Calculated properties

DFT (r2SCAN) run on intermetallic Hf2NbIn (No. 123) finished: density of states within about 0.2 eV of the Fermi level = 0.884 states/eV per atom, Drude plasma energy (mean over directions) = 4.569 eV, Drude plasma energy (in the basal plane) = 5.109 eV, resistivity times mean free path, ρλ (mean over directions) = 11.08 10⁻¹⁶ Ω m², resistivity times mean free path, ρλ (in the basal plane) = 9.007 10⁻¹⁶ Ω m²
M06-HF run on Sn2S3Se (No. 2) finished: computed band gap = 6.01 eV
DFT (PBEsol) run on intermetallic SrPtGa3 (No. 107) finished: phonon-limited resistivity at 300 K = 18.9 μΩ cm
SevenNet-0 (machine-learned potential) run on intermetallic RhPt3 (No. 221) (remark: without LO-TO splitting) finished: highest zone-center phonon = 132 cm⁻¹
OFR2 run on Zr2CO (No. 166), -1% uniaxial strain along [0001] finished: volume = 12.4 Å³ per atom
PBE0 run on Rb2ZnGeTe4 (No. 121) (remark: without LO-TO splitting) finished: highest zone-center phonon = 241 cm⁻¹
HSE06+BSE run on gallium niobate (No. 63) finished: binding energy of the lowest direct exciton = 1.032 eV, energy of the lowest bright exciton = 4.580 eV, refractive index at 589 nm with excitons = 2.032
hybrid DFT (HSE06) run on intermetallic Ta3Mo (No. 63) (remark: doubtful: it includes the strain energy of another functional's geometry) finished: formation energy = -0.09 eV per atom